Computed values

Task: estimate the r2SCAN result for tetragonal Cu2Y3 in P4/mbm.
Answer: wavelength at the reflectance minimum 480 nm and reflectance R(λ_dip) 41 %

Q: What does r2SCAN give for tetragonal Ca2MgPd3Sb4 in P-4m2?
A: The wavelength at the reflectance minimum is 590 nm and the reflectance R(λ_dip) is 31 %.

Q: What does r2SCAN give for cubic BaCaPt4 in F-43m?
A: The wavelength at the reflectance minimum is 440 nm and the reflectance R(λ_dip) is 39 %.

Task: estimate the r2SCAN result for Hf2GeSb in P63/mmc.
Answer: wavelength at the reflectance minimum 400 nm and reflectance R(λ_dip) 42 %